First-principles data

1. gaseous [(CuH)2]⁺, doublet, rearranged, cation of: copper monohydride dimer: ωB97X-D3(BJ) d(Cu–Cu) 2.355 Å, distance between the closest pair of copper and hydrogen atoms 1.666 Å
2. the reaction AlH(CH3)2* + RhF6* → AlH(CH3)2F* + RhF5* on Al/Rh-terminated RhAl(110): optB88-vdW//rev-vdW-DF2 (remark: the same calculation in rev-vdW-DF2 missed its lab check; a bond is so stretched that an adsorbate may be little more than its pieces; only an estimate, as no saddle converged) reaction barrier referenced to the separately adsorbed reactants 0.10 eV
3. an O dangling bond (backed by one Hf) near the interface of amorphous HfO2 on monolayer WS2, 1.4 Å into the amorphous HfO2 from interface 1, total charge 0, reaction: O-H + H′2 → O-H′ + HH′: HISS (remark: one path at one site in one model; not checked against measurements) initial-state energy EIS referenced to the isolated neutral passivated dangling bond and H2(g) 0.13 eV, energy of the transition state with respect to a lone neutral passivated site and a free H2 molecule 1.95 eV, EFS relative to isolated neutral passivated site + H2(g) 0.20 eV
4. reaction Ni(tmeda)Cl2* → Ni(CH3N(CH2)CH2CH2N(CH3)CH3)Cl2* + H* on Ni/Si-terminated NiSi(111) precovered with 2.6 Si per nm², 1.54 nm² cell, tmeda: tetramethylethylenediamine: optB88-vdW//rev-vdW-DF2 (remark: the same calculation in rev-vdW-DF2 missed its lab check on clean surfaces' barriers; an adsorbed state may be short-lived) forward barrier Ea,fwd, referenced to the adsorbed reactant 2.02 eV